{"compound": "Co₂PtNi₉", "space_group": "P-3m1", "method": "PET-OMat-S (machine-learned potential)", "single-crystal elastic constant C44 [GPa]": 78.50, "highest Γ-point phonon frequency of the simulation cell [cm⁻¹]": 289.6, "Voigt-Reuss-Hill Poisson ratio ν_VRH": 0.298, "aggregate compressional wave velocity VP [km/s]": 5.575, "transverse wave speed cT in a polycrystalline solid [km/s]": 2.989, "θD from the mean sound velocity [K]": 443.2}
{"compound": "ZnSiBi₂", "space_group": "R3m", "method": "PET-MAD-S 1.6 (machine-learned potential)", "single-crystal elastic constant C44 [GPa]": 19.11, "Voigt-Reuss-Hill Poisson ratio ν_VRH": 0.298, "aggregate compressional wave velocity VP [km/s]": 3.163, "transverse wave speed cT in a polycrystalline solid [km/s]": 1.696, "θD from the mean sound velocity [K]": 179.5}
{"compound": "ordered Ga₀.₄Al₀.₆P₀.₈As₀.₂", "space_group": "R3m", "method": "PET-OMat-S (machine-learned potential)", "single-crystal elastic constant C44 [GPa]": 41.39}
{"compound": "zinc germanium nitride (ZnGeN₂)", "space_group": "R3m", "method": "MACE-MPA-0+D3(BJ) (machine-learned potential)", "single-crystal elastic constant C44 [GPa]": 61.61}
{"compound": "molybdenum trioxide (MoO₃)", "space_group": "P4/nmm", "method": "SevenNet-0 (machine-learned potential)", "single-crystal elastic constant C44 [GPa]": 32.54, "Voigt-Reuss-Hill Poisson ratio ν_VRH": 0.231, "aggregate compressional wave velocity VP [km/s]": 6.271, "transverse wave speed cT in a polycrystalline solid [km/s]": 3.707, "θD from the mean sound velocity [K]": 497.6, "measured": "MoO3 (Pnma): Debye temperature = 340 K (calorimetric, specific heat)"}
{"compound": "Fe₃CoPtNi", "space_group": "P3m1", "method": "EAM (force field)", "single-crystal elastic constant C44 [GPa]": 65.53, "Voigt-Reuss-Hill Poisson ratio ν_VRH": 0.340, "aggregate compressional wave velocity VP [km/s]": 5.167, "transverse wave speed cT in a polycrystalline solid [km/s]": 2.546, "θD from the mean sound velocity [K]": 377.5}
{"compound": "PtHgIn", "space_group": "P42/mmc", "method": "PET-OMAD-S (machine-learned potential)", "single-crystal elastic constant C44 [GPa]": 14.20}
{"compound": "In₃PAsSb", "space_group": "P3m1", "method": "PET-MAD-S 1.6+D3(BJ) (machine-learned potential)", "single-crystal elastic constant C44 [GPa]": 21.75, "Voigt-Reuss-Hill Poisson ratio ν_VRH": 0.310, "Vickers hardness predicted by an empirical model [GPa]": 3.614, "aggregate compressional wave velocity VP [km/s]": 3.996, "transverse wave speed cT in a polycrystalline solid [km/s]": 2.096, "θD from the mean sound velocity [K]": 227.0}
{"compound": "ScFeO₃", "space_group": "R32", "method": "MACE-MPA-0 (machine-learned potential)", "remark": "not the ground state", "single-crystal elastic constant C44 [GPa]": 66.63, "highest Γ-point phonon frequency of the simulation cell [cm⁻¹]": 596.0, "Voigt-Reuss-Hill Poisson ratio ν_VRH": 0.325, "aggregate compressional wave velocity VP [km/s]": 7.797, "transverse wave speed cT in a polycrystalline solid [km/s]": 3.968, "θD from the mean sound velocity [K]": 588.3}
{"compound": "ordered In₀.₅Al₀.₁₂₅Ga₀.₃₇₅As₀.₅Sb₀.₅", "space_group": "R3m", "method": "PET-MAD-S 1.6 (machine-learned potential)", "single-crystal elastic constant C44 [GPa]": 24.16, "highest Γ-point phonon frequency of the simulation cell [cm⁻¹]": 344.2, "mixing energy relative to InGaAsSb and InAlAsSb in the R3m structure [meV/atom]": 1.042}
{"compound": "CuInSSe", "space_group": "P3m1", "method": "PET-MAD-S 1.6 (machine-learned potential)", "single-crystal elastic constant C44 [GPa]": 12.69, "Voigt-Reuss-Hill Poisson ratio ν_VRH": 0.362, "aggregate compressional wave velocity VP [km/s]": 4.092, "transverse wave speed cT in a polycrystalline solid [km/s]": 1.901, "θD from the mean sound velocity [K]": 224.1}
{"compound": "CoNi₃Ag₄Cu₈", "space_group": "P3m1", "method": "EAM (force field)", "single-crystal elastic constant C44 [GPa]": 27.10, "highest Γ-point phonon frequency of the simulation cell [cm⁻¹]": 257.1, "mixing energy relative to CoAgCu₂ and NiAgCu₂ in the P3m1 structure [meV/atom]": 0.154, "Voigt-Reuss-Hill Poisson ratio ν_VRH": 0.385, "aggregate compressional wave velocity VP [km/s]": 4.198, "transverse wave speed cT in a polycrystalline solid [km/s]": 1.815}